orthorhombic YZrNi<sub>2</sub> in No. 38 by r2SCAN → atomic volume 18.1 Å³ per atom
monoclinic C<sub>4</sub>H<sub>10</sub>N<sub>10</sub>O<sub>8</sub>P<sub>2</sub>Zn<sub>3</sub> in No. 15 by r2SCAN + SOC → SOC-induced valence-band spin splitting 0.00 meV, spin-splitting parameter α of the valence band 0.00 eV Å, spin splitting of the conduction band 0.00 meV, CB spin-splitting coefficient α 0.00 eV Å
orthorhombic LaPu<sub>2</sub>H<sub>8</sub> in No. 71 by HSE06 → theoretical bandgap 0.00 eV
hexagonal La<sub>3</sub>NiGa<sub>3</sub>Sn<sub>2</sub> in No. 189 by r2SCAN → density of states at the Fermi energy 0.59 per eV per atom
Ti2Ni4GaAl in P-3m1 by r2SCAN → ε″ (interband, 0.5 eV) 17, ε″ (interband, 0.75 eV) 20, ε″ (interband, 1 eV) 32, ε″ (interband, 1.25 eV) 17, ε″ (interband, 1.5 eV) 15, ε″ (interband, 2 eV) 29
monoclinic Ba<sub>4</sub>PdSI<sub>2</sub> in No. 10 by HSE06 → theoretical bandgap 0.00 eV
Y5PtBi2 in Pnma by r2SCAN+rVV10 → Bi 6p orbital occupancy per atom 3.8, occupied Bi 6p band center relative to the Fermi level -3.09 eV
tetragonal LaNiCuAs<sub>2</sub> in No. 119 by HSE06 → theoretical bandgap 0.00 eV
triclinic C<sub>20</sub>H<sub>18</sub>N<sub>2</sub>O<sub>2</sub>S<sub>2</sub> in No. 2 by HSE06 → theoretical smallest valence-to-conduction band separation at the same k-point 1.97 eV, theoretical fundamental gap including spin–orbit effects 1.94 eV
cubic VCr in No. 227 by r2SCAN → net magnetic moment μ 0.00 μB/atom
LaIr2GeSi in I4mm by r2SCAN → minimum Ir–Si interatomic distance 2.39 Å, minimum Ir–Ge interatomic distance 2.50 Å, minimum La–Ge interatomic distance 3.22 Å
rhombohedral YSc(BO<sub>3</sub>)<sub>2</sub> in No. 148 by HSE06 → theoretical bandgap 6.61 eV
Y6Zn5In in Immm by r2SCAN → elastic stiffness constant C<sub>11</sub> 124 GPa, elastic stiffness constant C<sub>12</sub> 48.8 GPa, elastic stiffness constant C<sub>13</sub> 21.2 GPa, elastic stiffness constant C<sub>22</sub> 100 GPa, elastic stiffness constant C<sub>23</sub> 47.5 GPa, elastic stiffness constant C<sub>33</sub> 124 GPa
BaInIO6 in P312 by r2SCAN shifted to the HSE06 gap → photon energy hν at the 1 per micron onset of direct absorption 4.89 eV, theoretical onset–gap separation (E<sub>onset</sub> − E<sub>gap</sub>) 0.76 eV, photon energy hν at the 10 per micron onset of direct absorption 5.27 eV, direct optical absorption coefficient α at λ = 589 nm 0.00 per μm, theoretical maximum power conversion efficiency of a 0.5 μm thick solar cell from direct absorption 0.0 %
tetragonal Y<sub>2</sub>Rh<sub>5</sub>Zn<sub>2</sub>In in No. 127 by r2SCAN → volume-normalized absorption cross section of a small nanosphere in water (400–700 nm) 19 μm²/μm³, volume-normalized absorption cross section of a small nanosphere in water (700–1350 nm) 5.2 μm²/μm³
trigonal CaY<sub>2</sub>Te<sub>3</sub> in No. 164 by r2SCAN+rVV10 → elastic stiffness constant C<sub>11</sub> 88.2 GPa, elastic stiffness constant C<sub>12</sub> 38.2 GPa, elastic stiffness constant C<sub>13</sub> 44.3 GPa, elastic stiffness constant C<sub>33</sub> 82.5 GPa, elastic stiffness constant C<sub>44</sub> 46.7 GPa, elastic stiffness constant C<sub>14</sub> 23.7 GPa
monoclinic Ba<sub>2</sub>Sn<sub>4</sub>Bi<sub>5</sub> in No. 12 by r2SCAN+rVV10 → mean Bader atomic volume of barium 30.5 Å³, mean Bader atomic volume of tin 32.9 Å³, mean Bader atomic volume of bismuth 37.7 Å³
cubic Zr<sub>3</sub>Fe<sub>20</sub>B<sub>6</sub> in No. 225 by r2SCAN → B local moment -0.21 Bohr magnetons
orthorhombic S in No. 19 by r2SCAN+rVV10 → S 3p orbital occupancy per atom 4.1, centroid of the occupied S 3p PDOS (E<sub>VBM</sub> = 0) -3.78 eV
orthorhombic Al(SeH)Se in No. 28 by r2SCAN+rVV10 → magnitude of C<sub>Q</sub>(H) 0.083 MHz, H NQR frequency ν<sub>NQR</sub> (highest line) 0.063 MHz
monoclinic Sc<sub>2</sub>AuSi<sub>2</sub> in No. 12 by r2SCAN → reflectance at 450 nm 46 %, reflectance at 550 nm 48 %, reflectance at 633 nm 47 %, reflectance at 650 nm 47 %
monoclinic Ba<sub>2</sub>AcMoO<sub>6</sub> in No. 14 by HSE06 → max. abs. magnetic moment per Mo atom (within atomic spheres) 0.52 Bohr magnetons
tetragonal TiVMn<sub>2</sub> in No. 123 by r2SCAN → ΔH<sub>f</sub> -0.16 eV atom⁻¹
orthorhombic Cr<sub>3</sub>Ni<sub>3</sub>Rh<sub>2</sub> in No. 71 by r2SCAN → elastic shear modulus 105 GPa, Young's modulus E 264 GPa, Poisson ratio (ν) 0.26, crystal density 9.08 g/cm^3, hydrostatic bulk modulus 180 GPa, universal anisotropy index (5G_V/G<sub>R</sub> + K<sub>V</sub>/K<sub>R</sub> − 6) 0.87
Br₈CrCsZn₂ in R3̄ by r2SCAN+U+rVV10 → magnitude of C<sub>Q</sub>(Zn) 10.3 MHz, Zn NQR frequency ν<sub>NQR</sub> (highest line) 3.08 MHz, electric field gradient V<sub>zz</sub> at Cr -0.22 ×10²¹ V/m², quadrupole asymmetry parameter for chromium 0.00, magnitude of C<sub>Q</sub>(Cr) 0.785 MHz, Cr NQR frequency ν<sub>NQR</sub> (highest line) 0.393 MHz
hexagonal PuF<sub>3</sub> in No. 194 by r2SCAN → elastic stiffness constant C<sub>11</sub> 204 GPa, elastic stiffness constant C<sub>12</sub> 124 GPa, elastic stiffness constant C<sub>13</sub> 61.5 GPa, elastic stiffness constant C<sub>33</sub> 288 GPa, elastic stiffness constant C<sub>44</sub> 25.1 GPa
pyrite-type RhS<sub>2</sub> by r2SCAN → slope of ln(magnetic moment) vs. ln(volume) 8.83, hydrostatic bulk modulus 131 GPa
cubic Fr<sub>2</sub>RbRuF<sub>6</sub> in No. 225 by r2SCAN → atomic volume 20.5 Å³ per atom
orthorhombic CeBr<sub>3</sub>Cl in No. 74 by r2SCAN+rVV10 → electron density-of-states effective mass 27 m_0, N<sub>c</sub> at 300 K 3.6e+21 cm^-3, energy of the next conduction band above the lowest one 0.00 eV, hole effective mass m<sub>h</sub>* 1.5 m_0, m*<sub>DOS</sub>,h 1.4 m_0, effective valence band density of states (300 K) 4.2e+19 cm^-3
monoclinic ordered Sc<sub>3</sub>PSe<sub>0.5</sub>S<sub>1.5</sub> in No. 12 by r2SCAN → CIELAB lightness L* 47, CIELAB red-green coordinate a* 6, b* -13, C* (CIELAB color) 14
orthorhombic YZr<sub>2</sub> in No. 63 by r2SCAN → real permittivity ε′ at 633 nm -4.2, Im(ε) at 633 nm 24
monoclinic AuTeO<sub>4</sub> in No. 12 by r2SCAN → Pugh's ratio B/G 1.67, longitudinal sound velocity 4.86 km s⁻¹, v<sub>t</sub> 2.81 km s⁻¹, average speed of sound 3.12 km s⁻¹, characteristic Debye temperature Θ 396 K, κ<sub>min</sub> 1.1 W m-1 K-1